Computed values

* Sn2Ge3SiN8 (R3m): HSE06+BSE refractive index n at 589 nm with electron-hole interaction 2.571